When BaHf$_2$O$_5$ [C2/m] (uniaxially strained by +1.5% along [010]) is calculated with MACE-MPA-0 (machine-learned potential), the E$_{strained}$ − E$_{unstrained}$ is 2.132 meV/atom and the σ$_{uniaxial}$ (tensile > 0) is 2.996 GPa.
We ran PBEsol on WCr3Al2C2 [P3m1] and found that its average volume per atom is 11 Å3/atom.